[r2SCAN+rVV10] C12H22Si2 (P21/c): bulk elastic modulus = 9 GPa
[r²SCAN] Ca2Pt2Al (Immm): bulk elastic modulus = 86 GPa
[r²SCAN] AsGeLa2Ni2 (P-6m2): bulk elastic modulus = 98 GPa
[r2SCAN+rVV10] Bi6PbTe10 (R-3m): bulk elastic modulus = 31 GPa
[r2SCAN+rVV10] GaInTe4Zn (I-4): bulk elastic modulus = 34 GPa
[r²SCAN] Ru2Sc2Y3 (C2/m): bulk elastic modulus = 62 GPa
[r2SCAN+rVV10] Y8MgS4 (I4/m): bulk elastic modulus = 64 GPa
[r²SCAN] ScCu5 (P6/mmm): bulk elastic modulus = 134 GPa
[r²SCAN] Mn2RhTa3 (P4/mmm): bulk elastic modulus = 251 GPa
[r²SCAN] Sr2Zn6Si3 (P-62m): bulk elastic modulus = 68 GPa
[r²SCAN] NiSSe (P213): bulk elastic modulus = 84 GPa
[r²SCAN] Cs3Be2PaO6 (P-3m1): bulk elastic modulus = 51 GPa
[r2SCAN+U] B4O7V (Cmcm): bulk elastic modulus = 220 GPa
[r²SCAN] Mg14CuAl (P-6m2): bulk elastic modulus = 44 GPa
[r2SCAN+rVV10] As5FLa6 (C2/m): bulk elastic modulus = 66 GPa
[r2SCAN+rVV10] As3IrLa8Te4 (R-3m): bulk elastic modulus = 61 GPa
[r2SCAN+U] FeMgO6Sr2 (Fm-3m): bulk elastic modulus = 140 GPa
[r²SCAN] RbLaW2O8 (C2/m): bulk elastic modulus = 93 GPa
[r2SCAN+rVV10] C9H6O8Pb2 (P-1): bulk elastic modulus = 30 GPa
[r²SCAN] CDyRu2Si (Cmcm): bulk elastic modulus = 198 GPa
[r²SCAN] Al8Ni4Sc (I4/mmm): bulk elastic modulus = 139 GPa
[r²SCAN] BaP4Pd8 (I4/m): bulk elastic modulus = 133 GPa
[r²SCAN] Ir4Si3Sr (P4/mmm): bulk elastic modulus = 138 GPa
[r²SCAN] Au3Mg2Zr3 (P63/mcm): bulk elastic modulus = 110 GPa
[r²SCAN] InNOZn (Pca21): bulk elastic modulus = 137 GPa
[r²SCAN] HfTi2B6 (P6/mmm): bulk elastic modulus = 257 GPa
[r²SCAN] Pd2NiGa (Fmmm): bulk elastic modulus = 177 GPa
[r²SCAN] Ho3GaS6 (Cmc21): bulk elastic modulus = 72 GPa
[r²SCAN] MgN2Ti (R-3m): bulk elastic modulus = 218 GPa
[r²SCAN] CuNiSiSr (R3m): bulk elastic modulus = 79 GPa
[r²SCAN] Ba2MgTe3O12 (R-3m): bulk elastic modulus = 85 GPa
[r2SCAN+rVV10] RuTe2Y6 (P-62m): bulk elastic modulus = 64 GPa